Q: What does DFT (PBEsol) give for B at the [12̄10](101̄2) STGB in hcp Ru (tilt axis [12̄10], boundary plane (101̄2)) (1 solute atom per 0.69 nm²) (remark: the same calculation in r2SCAN missed its lab check)?
A: The lowest segregation energy, referenced to an interstitial site in bulk Ru (negative values favour segregation) is -1.00 eV.